Task: estimate the HSE06 hybrid DFT result for Bi1 Cl2 I1 (P2₁/m).
Answer: theoretical band gap 2.47 eV

Q: What does HSE06+D3 give for Sn2OS (P4/nmm)?
A: The volume is 20.7 Å³/atom.